Task: estimate the r2SCAN on r2SCAN+rVV10 geometries result for a surface W atom (bonded to 10 W, and to C and Al of the adsorbate; 0.1 Å above the adsorbate-free surface's top heavy atom; one of 2 alike) beside intact adsorbed AlMe3 on uncovered (110) face of tungsten (surface coverage 0.88 nm⁻²) (remark: at best metastable, as a reacted form is lower).
Answer: net Bader charge of the tungsten atom in the ground state 0.02 e and Q_Bader of W (final state, incl. core-hole charge) -0.60 e

Task: estimate the HSE06 ΔSCF result for a Ge atom (bonded to 4 O at 1.71 to 1.91 Å; 3.2 Å from the defect's centre; 3.2 Å into the amorphous GeO2 from the interface) at an O vacancy (charge 0; 4.9 Å into the amorphous GeO2 from the interface) in a stack of GeO2 on Ge(001) (remark: atoms' shifts narrowly missed their lab check; one small model of the interface; atoms move off their sites; without the defect, a final state kept from drawing electrons into an empty level; not converged with the cell's size).
Answer: Ge 2p CLS vs. the same atom with the defect absent 0.01 eV

Q: What does PBE0-D3(BJ)/SMD//B3LYP-D4 give for the aqueous cleavage of the Si-Si bond of Si(OH)F-Si on an edge of a ten-atom cage cut from silicon and capped with H, as on a (100) face (a cluster model of silicon) by acid hydrolysis with H3O⁺ (3 extra explicit H2O, [etchant] = 1 M, associative pathway) (remark: this method missed its lab check; in ωB97M-V/SMD it lies below a neighboring minimum, so is no barrier from that side; probably too high, as the hydronium must stay beside the bond)?
A: The TS2 free energy referenced to the free reactants (H-transfer step, T = 25 °C) is 89.0 kJ/mol and the ΔG(TS4) vs. separated reactants (2 H transfers, 25 °C) is 102.4 kJ/mol.

Q: What does LAK on r2SCAN geometries give for an O atom (bonded to 1 In, 1 Ga and 1 Zn; 2.69 Å from the defect) at interstitial H (charge -1; as H on metal; nearest metals Ga at 1.8 Å, In at 1.9 Å, Ga at 2.8 Å, Ga at 3.0 Å and Zn at 3.2 Å) in amorphous In-Ga-Zn-O (In:Ga:Zn = 1:4:1) (remark: such values missed their lab check; a learned potential made the glass; usually not the lowest form at this charge)?
A: The ¹⁷O NMR quadrupolar coupling parameter C_Q is 2.48 MHz.

Q: What does DFT (r2SCAN) give for InAlP2 (P-4m2) with S on 3.12% of the P sites (6.8×10²⁰ cm⁻³) (ordered alloy, periodic array of neutral dopants, at the undoped r2SCAN lattice, site symmetry mm2) (remark: not checked against measurements)?
A: The mean radius R1 of the first coordination shell of S is 2.545 angstrom, the shortest nearest-neighbour bond length at the sulfur atom is 2.420 angstrom, the maximum nearest-neighbour distance of S is 2.670 angstrom, the S off-centering distance is 0.02 angstrom and the mean radius R1 of the replaced atom's first coordination shell in the dopant-free host is 2.463 angstrom.

Q: What does r2SCAN ΔSCF on r2SCAN+rVV10 geometries give for a C atom (bonded to 2 H, N and C; C-N 1.51 Å, C-C 1.52 Å) of intact adsorbed Hf(NEtMe)4 on bare AlN(10-10) (coverage 0.59 per nm²) (remark: its lab check passed, but had no case like this; partly dissociated, with a bond stretched by over 18%; at best metastable, as a reacted form is lower)?
A: The BE(C 1s) relative to E_vac of the surface prior to adsorption (single-line experimental calibration) is 290.23 eV.

Q: What does r2SCAN+rVV10 give for a C atom (bonded to 3 H and C; one of 6 alike) of intact adsorbed Mo(NtBu)2(NMe2)2 on uncovered (110) face of molybdenum (surface coverage 0.65 nm⁻²) (remark: at best metastable, as a reacted form is lower)?
A: The shortest C–H bond is 1.09 angstrom, the longest C–H bond is 1.10 angstrom, the C–C bond length is 1.54 angstrom and the vertical position with respect to the top non-H surface atom prior to adsorption is 3.6 angstrom.

Q: What does ωB97M-V//ωB97X-D3(BJ) give for gaseous MgPh2 (name: diphenylmagnesium) (remark: not checked against measurements)?
A: The ionisation energy (vertical) is 8.63 eV, the adiabatic ionization potential is 7.84 eV, the adiabatic electron affinity EA_ad is 0.47 eV and the vertical detachment energy of the anion is 1.05 eV.

Q: What does hybrid DFT (HSE06) give for the P(O) defect in monoclinic Ga₂O₃ (O site in a shell of 3 Ga, mean radius 1.91 Å, charge states +2 and +1 with net moments of 1 μB and 0 μB respectively, the +1 state being metastable) (remark: one charge is never the lowest (negative U))?
A: The (+1/+2) thermodynamic transition level above the valence band edge is 2.13 eV and the (+1/+2) thermodynamic transition level below the conduction band edge is 2.08 eV.

Task: estimate the DFT (r2SCAN) result for one impact of a neutral 5 eV Cl atom on (2×1)-reconstructed silicon (100) surface with one chlorine atom bonded to each dimer atom (incident at 0° to the surface normal, trajectory 1.91 Å and 0.14 Å from two Si atoms at depths of 1.2 Å and 2.5 Å below the top respectively, 0 K slab, snapshot at peak projectile force) (remark: not checked against measurements; one trajectory, not a mean).
Answer: potential energy V (zero for the slab at rest with the projectile far away) 2.38 eV

Task: estimate the PBE0-D3(BJ)//ωB97X-D3(BJ) result for the product complex of the gas-phase abstraction Ru(EtCp)2 + F → Ru(cyclo[C(CHCH3)CHCHCHCH])(EtCp) + HF (S = 1/2) (remark: not checked against measurements).
Answer: 298 K enthalpy referenced to the isolated reactants -220.2 kJ/mol

Task: estimate the r2SCAN+rVV10 on rev-vdW-DF2 geometries result for an ordered monolayer of the silanetriol C6H3F5O3Si (O-H* + R-Si(OH)3 → O-Si(OH)2R* + H2O, R = pentafluorophenyl) on β-Si₃N₄(0001) surface bearing 6.0 OH and 6.0 NH per square nanometer (4 molecules/nm², 2 per cell) (remark: this kind of calculation missed its lab check; such changes were mostly too negative; the silanes aren't cross-linked).
Answer: work function change upon coating (vacuum level shift, no band bending) -0.48 eV

Task: estimate the HSE06 ΔSCF on r2SCAN+rVV10 geometries result for an N atom (in C2H6GaN; bonded to 2 C and Ga; accepting an H bond from O) of the adsorbed product of the step O-Ga(NMe2)2* + H → O-Ga(NMe2)* + HNMe2 (earlier: Ga(NMe2)3 monomer binds at O-H and loses NMe2 as HNMe2) on hydroxylated α-cristobalite SiO₂(101) (single silanols, 4.9 OH/nm²) (surface coverage 0.61 nm⁻²) (remark: its lab check passed, but had no case like this; the product may have lower forms).
Answer: BE(N 1s) relative to E_vac of the surface prior to adsorption (single-line experimental calibration) 404.05 eV

Q: What does optB88-vdW//rev-vdW-DF2 give for HCOOH(ads) → COOH(ads) + H(ads) on Rh(211) with 1.7 nm⁻² of preadsorbed hexafluoroacetylacetonate (1.78 nm² cell, hfac: hexafluoroacetylacetonate) (remark: the same calculation in rev-vdW-DF2 missed its lab check on clean surfaces' barriers; the layer has a lower arrangement that the search missed; the search may have missed a lower arrangement of the layer; any barrier to entering the layer is left out; the saddle is mainly another motion than the bond's breaking)?
A: The saddle-point energy with respect to the gaseous reactant is -0.70 eV.

Q: What does hybrid DFT (HSE06) give for Ge(Zr)–La(Zr) in monoclinic ZrO₂ [P2₁/c] (charge 0, spin 1/2, about C1 symmetry, nucleus: Zr with 7 O at 2.02 to 2.37 Å, 2.13 Å from the atom with the most spin) (remark: a lower, rearranged state exists; the isotropic part is numerically unsure by about 3 MHz; the isotropic part lacks core polarization)?
A: The ⁹¹Zr principal hyperfine coupling constant of smallest magnitude is 12.3 MHz, the zirconium-91 principal hyperfine coupling (intermediate in magnitude) is 13.9 MHz and the A(⁹¹Zr) principal value (largest in magnitude) is 14.9 MHz.

Q: What does DFT (r2SCAN) give for an O atom (bonded to 2 In and 2 Ga; 2.90 Å from the defect) at an O vacancy (charge +2; the missing O was bonded to 4 In; nearest metals In at 2.5 Å, In at 2.6 Å, In at 2.7 Å, In at 2.8 Å and Ga at 2.9 Å) in amorphous indium-gallium oxide (3:1 In:Ga) (remark: such values missed their lab check; a learned potential made the glass)?
A: The ¹⁷O NMR quadrupolar coupling parameter C_Q is 2.70 MHz and the EFG tensor asymmetry is 0.11.

Q: What does r2SCAN ΔSCF on r2SCAN+rVV10 geometries give for a surface O atom (bonded to H and 2 Ti; level with the adsorbate-free surface's top heavy atom) beside reacted hexafluoroacetylacetone (enol) (split into C5HF6O2 (on Ti) and H (on O)) on bare (110) surface of rutile TiO₂ (surface coverage 0.87 nm⁻²) (remark: its lab check passed, but had no case like this; other products may be lower)?
A: The BE(O 1s) relative to E_vac of the surface prior to adsorption (single-line experimental calibration) is 537.29 eV, the O 1s binding energy shift relative to the substrate peak is 1.23 eV, the initial-state O 1s chemical shift referenced to the substrate signal is -0.01 eV and the O 1s core-level shift from the substrate line (final-state part only) is 1.24 eV.

Q: What does r2SCAN+rVV10 give for the Zr(Al) defect in ordered Ga₀.₅Al₀.₅Sb [P4̄m2] (alloy with an ordered atomic arrangement)?
A: The N_unpaired (q = +1) is 0.0, the N_unpaired (q = 0) is 1 and the local magnetic moment on the Zr atom in charge state 0, within its PAW sphere is 0.53 Bohr magnetons.

Q: What does binary-encounter-Bethe (BEB) theory on G0W0 levels//ωB97X-D3(BJ) give for gaseous W(vinyl)F5 (name: pentafluoro(vinyl)tungsten) (remark: not checked against measurements)?
A: The total ionization cross section at an incident electron energy of 100 eV is 14.6 Å², the total ionization cross section at an incident electron energy of 200 eV is 13.0 Å², the total ionization cross section at an incident electron energy of 500 eV is 8.35 Å² and the total ionization cross section at an incident electron energy of 1000 eV is 5.26 Å².

Task: estimate the detailed balance with unit sticking on r2SCAN+rVV10//rev-vdW-DF2 result for Al(hfac)(CH3)2 adsorbed on Al/Cu-terminated θ-CuAl2(101) (hfac: hexafluoroacetylacetonate) (remark: the same calculation in rev-vdW-DF2 missed its lab check on binding energies; some starts fell apart, so it may be short-lived).
Answer: log10(k_des/s⁻¹) at 200 °C -1.1, log10(k_des/s⁻¹) at 300 °C 2.6 and log10(k_des/s⁻¹) at 400 °C 5.2

Q: What does optB88-vdW//rev-vdW-DF2 give for the reaction NiI2* → NiI* + I* on Al-terminated NiAl(100) (remark: this method puts whole depositions too far uphill)?
A: The energy change of the surface reaction, each species adsorbed on its own is -0.17 eV.

Q: What does rev-vdW-DF2 give for SiH₃N(CH₃)₂(ads) → SiH₂N(CH₃)₂(ads) + H(ads) on NiSi₂(111) (Si termination, Ni precoverage 15.6 nm⁻²) (A = 1.15 nm²) (remark: this method missed its lab check on clean surfaces' barriers)?
A: The barrier height from the adsorbed reactant to the transition state is 0.54 eV and the saddle-point energy with respect to the gaseous reactant is -1.83 eV.

Task: estimate the hybrid DFT (HSE06) result for the Co(Hf) defect in zircon-type HfSiO₄ (charge +1, spin 3, about C1 symmetry, nucleus: Hf with 8 O at 2.07 to 2.28 Å, 3.87 Å from the atom with the most spin) (remark: hardly checked against measurements for such a metal; a lower, rearranged state exists; the ground state is unsure; the isotropic part lacks core polarization).
Answer: ¹⁷⁷Hf principal hyperfine coupling constant (smallest in magnitude) -2.92 MHz, ¹⁷⁷Hf principal hyperfine coupling constant (middle by magnitude) -3.05 MHz and largest-magnitude principal value of the ¹⁷⁷Hf hyperfine tensor -3.32 MHz

Task: estimate the DFT (r2SCAN) result for interfacial V in the Cu(111)/N-TaN(0001) coincidence interface (N-terminated TaN, WC structure type) (area per solute 0.66 nm², supercell with 4:3 surface cells, rotation angle 30°, in-plane strains in TaN of -0.6% and -0.6%) (remark: not checked against measurements; an idealized interface, with no sites tried inside the TaN; the two sides sheared, so it depends on the coverage; the fracture surfaces are metastable).
Answer: E_seg^FS, solute from a bulk substitutional site in Cu to the Cu fracture surface (negative = binding) 0.00 eV

Q: What does transition-state theory on r2SCAN+rVV10 give for a single Sn adatom at a close-packed step of Ag(100) (remark: this method missed its lab check on barriers)?
A: The rate constant k(25 °C) per path for descent of the step by hopping is 6.5e-05 s⁻¹, the rate constant k(100 °C) per path for descent of the step by hopping is 0.14 s⁻¹, the rate constant k(250 °C) per path for descent of the step by hopping is 830 s⁻¹ and the rate constant k(400 °C) per path for descent of the step by hopping is 100000 s⁻¹.

Task: estimate the binary-encounter-Bethe (BEB) theory on Hartree-Fock orbitals with an ωB97M-V threshold result for gaseous NbI (name: niobium monoiodide) (remark: not checked against measurements).
Answer: total ionization cross section at an incident electron energy of 8 eV 0.212 Å² and total ionization cross section at an incident electron energy of 10 eV 1.06 Å²

Q: What does DD-r2SCAN give for Sr on Hf's site in HfZrO4 [Pc] (net spin 1 μB at charge +1 and 0 μB at charge 0) (remark: the same atoms are lower as another defect; such values missed their lab check)?
A: The photon energy of vertical emission on electron capture at charge +1, if radiative is 3.78 eV.

Task: estimate the r2SCAN-D4/SMD//B3LYP-D4 result for the aqueous cleavage of the Si-Br bond of Si(SiH3)3-Br (a cluster model of silicon after a halogen's etch) by OH⁻ (6 further explicit waters, etchant at 1 mol/L, an alternative to the lowest path found, associative path) (remark: this method missed its lab check; rough, as a constrained structure stands in for a saddle).
Answer: Gibbs energy of activation at 25 °C taken as the largest increase from the reactants or any preceding minimum 38.3 kJ/mol

Q: What does rev-vdW-DF2 give for the reaction MoBr4* → MoBr3* + Br* on Si-terminated Mo3Si(110) precovered with 8.9 Si per nm² (1.35 nm² cell) (remark: this method missed its lab check on clean surfaces' barriers; the saddle has no imaginary mode on a rigid slab; the clean surface was searched harder than the layer)?
A: The change in apparent activation energy relative to the clean surface, both measured from the gas phase is 0.82 eV.

Q: What does B3LYP-D4/C-PCM give for aqueous acid attack by H₃O⁺ on cluster-modeled AlAs (Al(OH)₂(H₂O)-AsH₂) with hydrolytic Al-As bond rupture (reactants plus 3 explicit H2O, etchant conc. 1 M, hydrolysis route) (remark: this method missed its lab check; the metal has fewer neighbors than in many solids, so may react far more easily than its film; the metal may hold too few waters; ωB97M-V's barriers on metals are below measured ones)?
A: The Gibbs free energy at 25 °C of the upper point relative to the lower point (points taken from the ωB97M-V barrier) is 71.4 kJ/mol.

Q: What does r2SCAN with a full core hole give for an O atom (neighbours Zn at 1.90 Å (which has 3 O), Zn at 1.97 Å (4 O), Zn at 2.02 Å (4 O), Zn at 2.05 Å (4 O); 2.74 Å from the defect) at an O vacancy (charge +2; the missing O was bonded to 1 Ga and 3 Zn; nearest metals Zn at 2.3 Å, Zn at 2.5 Å, Zn at 2.6 Å, Ga at 2.8 Å and Zn at 3.2 Å) in amorphous In-Ga-Zn-O (In:Ga:Zn = 1:3:6) (remark: such values missed their lab check; a learned potential made the glass; includes a lasting rearrangement of the glass)?
A: The O K-edge onset energy relative to that of the same atom in the defect-free cell is 0.17 eV and the O K-edge XAS centroid shift vs. the same atom in the defect-free structure is -0.09 eV.

Task: estimate the r2SCAN on HSE06 geometries result for B on C's site next to P on Si's site in 4H-SiC [P63mc] (4H polytype, charge +1, spin 1/2, on the quasi-cubic site of C and the quasi-cubic site of Si, about C1 symmetry, nucleus: Si with 3 C at 1.87 to 1.91 Å and 1 B at 2.00 Å, 2.0 Å from the atom with the most spin).
Answer: N↑ − N↓ in the atom's Voronoi cell 0.047 electrons